When one Ne atom in non-crystalline Sc₂O₃ is calculated with r2SCAN+rVV10 (remark: not checked against measurements; a learned potential made the glass), the ΔE_sol (free gas → lowest-energy site, negative if exothermic, median over 5 cells) is 0.75 eV and the solution energy E_sol including ZPE at the lowest-energy site (vs. the free gas, negative = bound, median of 5 cells) is 0.78 eV.
We ran r2SCAN on r2SCAN+rVV10 geometries on one triplet O2 molecule in non-crystalline Al₃O₃N (remark: not checked against measurements; a learned potential made the glass; the search can miss sites where the gas takes an electron or reacts; in some cells the gas is partly an ion, which semilocal DFT favours, or another electronic state may be lower, or some of the gas's spin passes to the glass) and found that its ΔE_sol (free gas → lowest-energy site, negative if exothermic, median over 5 cells) is 1.42 eV.
When one H2 molecule in non-crystalline CaMgSi₂O₆ is calculated with r2SCAN+rVV10 (remark: not checked against measurements; a learned potential made the glass), the ΔE_sol (free gas → lowest-energy site, negative if exothermic, median over 5 cells) is -0.05 eV and the solution energy E_sol including ZPE at the lowest-energy site (vs. the free gas, negative = bound, median of 5 cells) is 0.08 eV.
When one Kr atom in amorphous Ga2O3 is calculated with rev-vdW-DF2 on r2SCAN+rVV10 geometries (remark: not checked against measurements; a learned potential made the glass), the ΔE_sol (free gas → lowest-energy site, negative if exothermic, median over 5 cells) is 1.41 eV.
We ran PBE0-D3(BJ) on r2SCAN+rVV10 geometries on one triplet O2 molecule in amorphous Hf2Si2O5N2 (remark: not checked against measurements; a learned potential made the glass; the search can miss sites where the gas takes an electron or reacts; in some cells the gas is partly an ion, which semilocal DFT favours, or some of the gas's spin passes to the glass) and found that its ΔE_sol (free gas → lowest-energy site, negative if exothermic, median over 5 cells) is 0.20 eV.
We ran r2SCAN+rVV10 on one N2 molecule in Si-rich hydrogenated amorphous silicon nitride (a-SiN:H, 13 at.% H, Si₅₂N₅₆H₁₆ supercell) (remark: not checked against measurements; the glass is a bond-switching model; for the intact gas, which may also react with the glass) and found that its ΔE_sol (free gas → lowest-energy site, negative if exothermic, median over 5 cells) is -0.01 eV and its solution energy E_sol including ZPE at the lowest-energy site (vs. the free gas, negative = bound, median of 5 cells) is 0.03 eV.
We ran PBE0-D3(BJ) on r2SCAN+rVV10 geometries on one Ar atom in amorphous SiO_x (x = 1.5) in a supercell of composition Si₄₄O₆₆ (remark: not checked against measurements; the glass is a bond-switching model) and found that its ΔE_sol (free gas → lowest-energy site, negative if exothermic, median over 5 cells) is -0.21 eV.
We ran PBE0-D3(BJ) on r2SCAN+rVV10 geometries on one H2O molecule in non-crystalline Na₂Si₂O₅ (remark: not checked against measurements; a learned potential made the glass; for the intact gas, which may also react with the glass) and found that its ΔE_sol (free gas → lowest-energy site, negative if exothermic, median over 5 cells) is -1.25 eV.
We ran PBE0-D3(BJ) on r2SCAN+rVV10 geometries on one Ne atom in non-crystalline SnO₂ (remark: not checked against measurements; a learned potential made the glass) and found that its ΔE_sol (free gas → lowest-energy site, negative if exothermic, median over 5 cells) is 0.60 eV.